Simulation summary

With r2SCAN, we obtain for CdCsN3O6 (R3) an electron density-of-states effective mass of 30 m₀, a 300 K effective density of conduction-band states N_C of 4.1e+21 per cm³, a CB1–CB2 separation of 0.02 eV, an effective hole mass of 1.9 m₀, a hole DOS effective mass of 7.5 m₀ and a hole effective density of states (Nv) at 300 K of 5.1e+20 per cm³. With r2SCAN, we obtain for TaCo5Ga4 (P4/mmm) a max. atomic-sphere spin moment m_s of 1.32 μ_B. Calculations on mercury rhodium sulfide (HgRh2S4) (Fd-3m) with r2SCAN shifted to the HSE06 gap yield a static refractive index n(0) of 3.34, an ε_∞ of 11.1, a real refractive index (589 nm) of 4.34, a direct absorption onset at α = 1 μm⁻¹ of 1.98 eV, a computed absorption onset energy minus bandgap of 0.29 eV and a direct absorption onset at α = 10 μm⁻¹ of 2.20 eV. Calculations on cesium rubidium osmium oxide (CsRb2OsO4) (I-4m2) with r2SCAN yield a per-atom electron population of the occupied O(2p) states of 5.0 and an O 2p-band center vs. VBM (occupied states) of -3.71 eV.